First-principles data

crystal  space group  functional  energy of formation [eV per atom]
Hf₄N₂AsSb  P6̄m2  DFT (PBEsol)  -1.25